First-principles data

Crystal & Space group & Case & Theory & Remark & Result \\
\hline
YPt2Si & Pnma & r2SCAN structure, axes c < b < a & r2SCAN & - & mean Fermi velocity v$_F$ 4.01 ×10⁵ m/s \\
conversion of adsorbed Mo(NH$_2$)Br$_3$ to adsorbed Mo(HBr)(NH)Br$_2$ on Mo/N-terminated β-Mo$_2$N(001) & - & - & rev-vdW-DF2 & - & length of the breaking N-H bond in the transition state 1.84 Å; Br–H distance in the transition state, forming bond 1.50 Å; rigid-slab imaginary frequency at the first-order saddle point, given as a positive number 123 1/cm; Q$_{ads}$^TS (Bader, net) -0.84 e; ZPE difference between transition state and initial state -0.21 eV \\
amorphous In-Ga-Zn-O (In:Ga:Zn = 2:1:1) & - & O atom (neighbours Ga at 1.84 Å (which has 4 O), In at 2.10 Å (4 O), In at 2.20 Å (5 O); 2.59 Å from the defect) at an O vacancy holding one H (charge -1; as H on metal; the missing O was bonded to 2 In and 2 Zn; nearest metals Zn at 1.5 Å, Zn at 2.1 Å, In at 2.5 Å, In at 2.5 Å and In at 2.9 Å) & r2SCAN & such values missed their lab check; a learned potential made the glass; it may ionize in a larger cell; metals trap two of the electrons, and in HSE06 such forms are almost never as stable as charge +1; includes a lasting rearrangement of the glass & ¹⁷O NMR quadrupolar coupling parameter C_Q 6.13 MHz; EFG asymmetry parameter η 0.23 \\
monoclinic hafnium oxide & P2$_1$/c & selenium at the oxygen position, O site type: 3 × Hf at mean 2.08 Å, spin polarization 0 μB at q = +2 and 1 μB at q = +1 & HISS & it has rearranged away from the named sites; one charge is never the lowest (negative U); from an extrapolated curve; such barriers missed their lab check, and real ones can be far lower & classical electron trapping barrier from configuration-coordinate potential energy curves, defect charge +2 before capture 0.28 eV \\
Ta6 cluster on freestanding monolayer MoS$_2$ with one in 16 top S atoms missing & - & unreacted with the surface & r2SCAN+rVV10 & this method missed its lab check; rests on an intact structure that is metastable against reacting with the surface; the flat form isn't level & energy of the heaped or upright form less the flat-lying form -1.76 eV \\
amorphous In-Ga-Zn-O (In:Ga:Zn = 1:1:4) & - & O atom (bonded to 2 In, 1 Ga and 1 Zn; 3.89 Å from the defect) at an O vacancy holding one H (charge +1; as H on metal; the missing O was bonded to 1 Ga and 2 Zn; nearest metals Zn at 1.9 Å, Ga at 1.9 Å, Zn at 2.3 Å, Zn at 3.5 Å and In at 3.6 Å) & HSE06 on r2SCAN geometries & such values missed their lab check; a learned potential made the glass & ¹⁷O NMR quadrupolar coupling parameter C_Q 3.98 MHz \\
alpha-quartz silica & P3$_2$21 & magnesium at the silicon position next to carbon at the oxygen position, charge -1, spin 1/2, about C1 symmetry, nucleus: Si with 4 O at 1.60 to 1.63 Å, 2.9 Å from the atom with the most spin & r2SCAN on HSE06 geometries & - & Voronoi spin population of the atom 0.011 electrons \\
bixbyite indium oxide & - & nitrogen at the oxygen position next to germanium at the indium position, charge +3, spin 1/2, on the In site with 6 O at a mean 2.19 Å, about C1 symmetry, nucleus: O with 1 N at 1.35 Å and 2 In at 2.30 to 2.33 Å, 1.35 Å from the atom with the most spin & r2SCAN on HSE06 geometries & - & ¹⁷O quadrupolar coupling constant C$_Q$ -11.4 MHz; Voronoi spin population of the atom 0.221 electrons \\
outward diffusion of N at the Ru(10-10) surface & - & 1.4 N atoms/nm², from its most stable site 2.15 to 4.3 Å deep to that up to 2.15 Å deep & RPBE on rescaled rev-vdW-DF2 geometries & - & overall energy barrier without zero-point correction 1.16 eV \\
polar o-phase (Pca21) ZrO$_2$ (111) film with 5 layers of metal ions and vacuum on both sides & - & polar c axis, coverage of 1 H$_2$O per 46 Å² on each face & one-shot HSE06 on r2SCAN+rVV10 orbitals and geometries & not checked against measurements; it may have no barrier to the lower form; sensitive to the arrangement of H; only metastable; the k-mesh can miss a band edge & χ (bulk CBM, P⁺ surface) 1.60 eV; E$_{vac}$ − E$_{CBM}$(bulk) at the negative polar face 3.15 eV \\
Ru at the Σ5 (310)[001] symmetric tilt grain boundary in bcc Mo & - & one solute atom per 0.78 nm² & r2SCAN & not checked against measurements & segregation energy to the free surface, referenced to a substitutional solute in bulk Mo, most favourable site on either fracture surface (negative favours segregation) -0.93 eV \\
(111)-oriented polar orthorhombic Hf$_{0.5}$Zr$_{0.5}$O$_2$ (space group Pca2_1) between short-circuited molybdenum-terminated MoN(0001) electrodes & - & 6 cation planes thick, ordered alloy, NiAs-type MoN strained to fit the film, abrupt single-domain model, polarization counted from cubic fluorite, at the interface that the polarization points toward & r2SCAN+rVV10 & not checked against measurements; the electrode is strained by up to 5.4% & interfacial O–Mo contact density (O in the film, Mo in the electrode) 17.7 per nm²; shortest distance from a film oxygen atom to an electrode molybdenum atom 2.16 Å; average O(film)–Mo(electrode) contact distance 2.29 Å; interfacial Zr–Mo contact density (Zr in the film, Mo in the electrode) 19.9 per nm²; shortest distance from a film zirconium atom to an electrode molybdenum atom 2.78 Å; average Zr(film)–Mo(electrode) contact distance 3.40 Å \\